Computed values

With DFT (PBE), we obtain for a Bi_V center in Hf2TiVN4 (space group P2/m) (1 in 4) (remark: doubtful) a substitution energy of 6.7 eV.
With PBE+D3, we obtain for a Pb_Sb center in pyrargyrite (Ag3SbS3) (1 in 4) (remark: doubtful: it includes the strain energy of another functional's geometry) a substitution energy of 0.0 eV.
Calculations on a Nb_Ge center in briartite (Cu2FeGeS4) (1 in 4) with DFT (PBE) (remark: not the ground state) yield a substitution energy of -0.9 eV.
With DFT (PBE), we obtain for a P_Se center (next to 2 Pt and 1 Sn) in SnPtS2Se2 (space group Pm) (1 in 8) (remark: doubtful: it includes the strain energy of another functional's geometry) a substitution energy of 1.0 eV.
Calculations on a Cd_Ag center in B1 AgCl (1 in 16) with DFT (PBEsol) (remark: doubtful) yield a substitution energy of -0.1 eV.
Calculations on a Sb_Si center (next to 1 Mo, 5 Pt and 2 Si) in MoPt2Si3 (space group Pmc21) (1 in 12) with PET-MAD-S 1.6 (machine-learned potential) yield a substitution energy of 1.5 eV.
Calculations on a Zn_In center in ordered Sc0.6In0.4N (space group C2/m) (1 in 6) with WC (remark: doubtful: it includes the strain energy of another functional's geometry) yield a substitution energy of 0.6 eV.
With PBE+D3(BJ), we obtain for an In_Si center in ordered MgGe0.5Si0.5O3 (space group R3) (1 in 4) (remark: doubtful: it includes the strain energy of another functional's geometry) a substitution energy of 6.3 eV.
With SevenNet-l3i5+D3(BJ) (machine-learned potential), we obtain for a Bi_Se center in Te5Se (space group C2) (1 in 6) a substitution energy of -0.3 eV.
With DFT (PBEsol), we obtain for a La_Ba center (12-fold site) in Ba3SrNb2O9 (space group P-3m1) (1 in 6) a substitution energy of 0.3 eV.
Calculations on an Au_Cu center in CuSnO2 (space group P4mm) (1 in 8) with PET-OMat-S (machine-learned potential) (remark: doubtful: it includes the strain energy of another functional's geometry) yield a substitution energy of 1.4 eV.
With PET-OMat-S (machine-learned potential), we obtain for Si substituting for Al (site 2 of 4) in Al4HfZrC5 (space group Cm) (1 in 12) a substitution energy of -1.0 eV.